Computed values

- Cs6K2O (I4/mmm): r²SCAN+rVV10 crystal density 2.10 g/cm3, E_coh per atom 1.41 eV per atom, electronic density of states at the Fermi level N(E_F) 0.696 per eV per atom
- MgSb2Se4 (Fd-3m): DFT-HSE06 theoretical electronic band gap 1.3 eV
- Cs2WO4 (R3m): DFT-r2SCAN net magnetic moment μ 0.0 μ_B/atom
- Mg3Co2O6 (C2/m): DFT-r2SCAN heat of formation -2.1 eV per atom
- Hg3TaOF5 (P1): the Bethe-Salpeter equation (on r²SCAN's bands) BSE binding energy of the lowest singlet exciton 0.502 eV, splitting between the lowest singlet and the lowest bright exciton 0.000 meV, energy difference ΔE between the first non-dark singlet state and the lowest singlet state 0.000 meV, energy of the lowest singlet exciton relative to the lowest triplet 785.6 meV
- Ca3LaGa8 (P6/mmm): DFT-r2SCAN crystal density 4.88 g/cm3, signed distance to the hull of all other phases (positive above) 14 meV/atom, E_coh per atom 3.38 eV per atom, electronic density of states at the Fermi level N(E_F) 0.35 per eV per atom
- Hg3Sb2Se6 (I-43m): an optimally tuned hybrid (PBE-based, with a spin-orbit correction) offset of the lowest direct gap above the band gap, calculated with the optimally tuned hybrid 0.00 eV
- Mn2ZnAs2 (Cm): DFT-r2SCAN conduction-band effective mass 0.89 m_e
- Ti2NbH2 (I4/mmm): DFT-r2SCAN heat of formation -0.2 eV per atom
- KCdAs (P4/nmm): a fit to the RPA's screening (on r²SCAN's bands) inverse screening length μ 1.16 Å⁻¹
- Mg5Ga3 (P63/mcm): DFT-r2SCAN V/N 20 Å^3/atom
- YZnSi (P-6m2), wavelength: 510, thickness: 10: r²SCAN+rVV10 minimum principal-axis plasma energy ħω_p,min 4.06 eV, reflectance R at λ = 510 nm 46 %, localized surface plasmon resonance quality factor −ε_1/ε_2 at 510 nm 0.00, L* value 73, a* -1, colour coordinate b* 6
- SrRuB (P4/nmm): linear response in PBEsol λ_e-ph 0.33
- BaAgPb (P-6m2): r²SCAN with spin-orbit coupling mean spin-splitting energy ⟨ΔE⟩ at E_F (r²SCAN) 197 meV
- Be7SiN6 (Cm): r²SCAN, of the electrons alone, at long wavelengths real part of the refractive index 2.098, n_max − n_min 0.108
- KNi2S3 (P-3m1): DFT-HSE06 theoretical electronic band gap 1.3 eV
- La2NiIrSi6 (P4mm): r²SCAN+rVV10 heat of formation -0.8 eV per atom
- LuAgSe2 (P212121): r²SCAN+rVV10 heat of formation -1.4 eV per atom
- K3Sb4O10(BO3) (P-1): r²SCAN with independent particles and HSE06's gap, where absorption reaches 1 per μm (remark: by direct transitions alone, 0.73 eV above the indirect gap) photon energy at α = 1 × 10⁴ cm⁻¹ 4.69 eV
- CsScTe3 (Cmcm): DFT-r2SCAN crystal density 4.80 g/cm3, signed distance to the hull of all other phases (positive above) 61 meV/atom, E_coh per atom 3.45 eV per atom
- BaPd3Zn2 (P6/mmm): DFT-PBEsol net magnetic moment μ 0.0 μ_B/atom
- RaIrSb (P213): the learned potential PET-MAD, at its own relaxed structure and not DFT's volume after relaxation with a machine learning potential 31.42 Å^3/atom, MLFF-predicted E_form after MLFF relaxation -0.623 eV per atom
- TiSi2-type TiGe2, compare: mixture: BEEF-vdW formation energy calculated with the BEEF-vdW functional -0.364 eV per atom, BEEF-vdW ensemble standard deviation of the formation energy 0.193 eV per atom, spread in the energy relative to the mixture of competing phases 120 meV/atom, share of ensemble functionals that energetically favor it over the mixture of competing phases 44 %
- La3Al (Pm-3m): r²SCAN with the coupling to phonons r2SCAN Sommerfeld coefficient 63.61 mJ/(mol K²)
- CaPd2I6 (C2/m): r²SCAN+rVV10 crystal density 5.28 g/cm3, signed distance to the hull of all other phases (positive above) 136 meV/atom, E_coh per atom 2.84 eV per atom
- SbSI (Pnma): derived from a calculation of effective masses (r²SCAN on HSE06+D3's structure, without spin-orbit coupling) limited m*_DOS for electrons (r2SCAN) 1.20 m_e
- Sr3Sn2O3Te3 (R3m): DFT-r2SCAN heat of formation -1.9 eV per atom
- rock-salt ScBi (Fm-3m): phonons alone in PBEsol, at 300 K electron λ_mfp(300 K) 23.7 nm
- MoPoTe (Pnma): DFT-r2SCAN static k value 17
- Cs2CaSiO4 (Pca21): DFT-r2SCAN heat of formation -2.7 eV per atom
- MoPoTe2 (Pmm2): r²SCAN+rVV10 heat of formation -0.1 eV per atom
- Cs2MgBr4 (Pnma): DFT-r2SCAN crystal density 3.60 g/cm3, signed distance to the hull of all other phases (positive above) 6 meV/atom, E_coh per atom 3.13 eV per atom